Computed values

- BaCaHgP2 (P1), P1 order with 57% unlike pairs: PET-MAD-S 1.6+D3(BJ) (machine-learned potential) E − E(Cmc21 ordering) 58.05 meV per atom
- triclinic NaSnBr3 (P1), Cm configuration, 57% heteroatomic pairs: r2SCAN+rVV10 (remark: doubtful: it includes the strain energy of another functional's geometry) E − E(Cmc21 ordering) -1.501 meV per atom